Calculated properties

Calculations on BiSnAu (space group I4mm) with DFT (LDA) (remark: doubtful) yield an avg. Fermi velocity vF of 8.566 10⁵ m/s. With DFT-PBEsol, we obtain for titanium (Ti) (space group P6/mmm) (+1% uniaxial strain along [0001], other dimensions held) an avg. Fermi velocity vF of 2.311 10⁵ m/s, an E_strained − E_unstrained of 1.378 meV per atom and a uniaxial stress (tension positive) of 2.541 GPa. With WC, we obtain for silicon (Si) (space group R-3m) (remark: doubtful) an avg. Fermi velocity vF of 14.81 10⁵ m/s. Calculations on Sr2PtAg (space group R3m) with rMS-RPBEl (remark: doubtful) yield an avg. Fermi velocity vF of 4.650 10⁵ m/s. Calculations on InFeRuV (space group F-43m) (on the lattice of TaRuFeIn) with LAK (remark: doubtful) yield an avg. Fermi velocity vF of 3.015 10⁵ m/s, an electron spin polarization in an energy window around EF of -11.97 % and a maximum local spin moment of 3.054 Bohr magnetons. With DFT (LDA), we obtain for ZnAuNi2 (space group I4/mmm) (-2.25% biaxial strain in the (001) plane) an avg. Fermi velocity vF of 3.040 10⁵ m/s. Calculations on Rh (space group Im-3m) with DFT-r2SCAN yield an avg. Fermi velocity vF of 4.350 10⁵ m/s, an electron spin polarization in an energy window around EF of -35.92 % and an energy relative to the face-centred cubic (fcc) structure of 328.6 meV per atom. With DFT-HSE06, we obtain for Ni2TaZn (space group P4/mmm) (remark: doubtful) an avg. Fermi velocity vF of 5.257 10⁵ m/s.